First-principles data

PET-OMat-S (machine-learned potential) gives V6MoWMn8 [Fmmm, orthorhombic] an enthalpy of formation of -0.21 eV/atom. DFT-PBEsol gives Sr2InGa3O8 [R-3m] an enthalpy of formation of -2.07 eV/atom.